First-principles data

Q: What does TM give for Fe2CoNiB4 in #8 (remark: doubtful: it includes the strain energy of another functional's geometry)?
A: The energy relative to the Amm2 ordering is -5.864 meV atom⁻¹.

Q: What does r²SCAN give for SrPtSbAs in #2 (remark: doubtful: it includes the strain energy of another functional's geometry)?
A: The energy relative to the Amm2 ordering is -10.09 meV atom⁻¹.

Task: estimate the revTPSS result for BaSrZr2O6 in #225 (remark: doubtful: it includes the strain energy of another functional's geometry).
Answer: energy relative to the Amm2 ordering 2.582 meV atom⁻¹

Task: estimate the HISS result for CaY2Au2AgIn3 in Cm (remark: doubtful: it includes the strain energy of another functional's geometry).
Answer: energy relative to the Amm2 ordering -4.674 meV atom⁻¹

Q: What does r²SCAN-L give for Mg2ZnAl in #11 (0% unlike-species pairs, P21/m ordering) (remark: doubtful: it includes the strain energy of another functional's geometry)?
A: The energy relative to the Amm2 ordering is 11.71 meV atom⁻¹.

Task: estimate the HSE result for Ta2V2CrRh in #2 (remark: doubtful: it includes the strain energy of another functional's geometry).
Answer: energy relative to the Amm2 ordering 33.40 meV atom⁻¹

Task: estimate the MACE-MPA-0 (machine-learned potential) result for Co2RuNiCu3 in Fmm2 (I4mm order with 40% unlike pairs).
Answer: energy relative to the Amm2 ordering 2.310 meV atom⁻¹

Task: estimate the WC result for InGaB2P4 in P1 (remark: doubtful: it includes the strain energy of another functional's geometry).
Answer: energy relative to the Amm2 ordering -6.909 meV atom⁻¹

Q: What does vdW-DF3-opt2 give for Nb4Mo2Si3Ge in #71 (remark: doubtful: it includes the strain energy of another functional's geometry)?
A: The energy relative to the Amm2 ordering is -1.016 meV atom⁻¹.

Q: What does vdW-DF give for NaLi2Ba3SbBi2 in #8 (remark: doubtful: it includes the strain energy of another functional's geometry)?
A: The energy relative to the Amm2 ordering is 2.042 meV atom⁻¹.

Task: estimate the GFN1-xTB (tight binding) result for InGa2BP4 in #44.
Answer: energy relative to the Amm2 ordering -19.52 meV atom⁻¹

Q: What does HSE give for Ta3NbRu2 in #2 (remark: doubtful: it includes the strain energy of another functional's geometry)?
A: The energy relative to the Amm2 ordering is 1.892 meV atom⁻¹.

Q: What does MS-B86bl give for Nb3VAu2 in #2 (remark: doubtful: it includes the strain energy of another functional's geometry)?
A: The energy relative to the Amm2 ordering is 3.822 meV atom⁻¹.

Task: estimate the GGA-PBEsol result for Cd2Hg2SeTe3 in #1.
Answer: energy relative to the Amm2 ordering 2.524 meV atom⁻¹

Q: What does HSE give for Cd2HgZnSe4 in #46?
A: The energy relative to the Amm2 ordering is -0.891 meV atom⁻¹.

Q: What does r²SCAN+SOC give for Ti4Ir2Si3Ge in Immm (remark: doubtful: it includes the strain energy of another functional's geometry)?
A: The energy relative to the Amm2 ordering is -1.002 meV atom⁻¹.

Q: What does HSE give for HfZr2Pt2NiAl3 in #8 (remark: doubtful: it includes the strain energy of another functional's geometry)?
A: The energy relative to the Amm2 ordering is -13.37 meV atom⁻¹.

Task: estimate the r²SCAN result for Yb3Ag2HgGe3 in #46.
Answer: energy relative to the Amm2 ordering 3.958 meV atom⁻¹

Q: What does TM give for RuPd3Ir2Si3 in #46 (remark: doubtful: it includes the strain energy of another functional's geometry)?
A: The energy relative to the Amm2 ordering is 1.695 meV atom⁻¹.

Task: estimate the HSE result for Ti3Ir2NiIn2Si in #38 (30% unlike-species pairs, Pm ordering) (remark: doubtful: it includes the strain energy of another functional's geometry).
Answer: energy relative to the Amm2 ordering -0.014 meV atom⁻¹

Task: estimate the optB88-vdW result for Mg3Y2CuAu in #1 (remark: doubtful: it includes the strain energy of another functional's geometry).
Answer: energy relative to the Amm2 ordering 0.307 meV atom⁻¹

Q: What does SG4 give for La3Ag2NiGa2Sn in #44 (remark: doubtful: it includes the strain energy of another functional's geometry)?
A: The energy relative to the Amm2 ordering is 5.101 meV atom⁻¹.

Q: What does SevenNet-l3i5 (machine-learned potential) give for Zr2Ti2Fe2As3 in #1?
A: The energy relative to the Amm2 ordering is 28.93 meV atom⁻¹.

Q: What does r²SCAN+SOC give for SrCaPtCuAl4 in #1 (remark: doubtful: it includes the strain energy of another functional's geometry)?
A: The energy relative to the Amm2 ordering is 3.044 meV atom⁻¹.

Task: estimate the GAM result for VMoB2 in Cc (remark: doubtful: it includes the strain energy of another functional's geometry).
Answer: energy relative to the Amm2 ordering 19.11 meV atom⁻¹

Task: estimate the HSE result for Pt3ZnPbSb in #8 (remark: doubtful: it includes the strain energy of another functional's geometry).
Answer: energy relative to the Amm2 ordering -9.975 meV atom⁻¹

Q: What does SCAN+rVV10 give for WMo2CrC4 in #8 (remark: doubtful: it includes the strain energy of another functional's geometry)?
A: The energy relative to the Amm2 ordering is -1.880 meV atom⁻¹.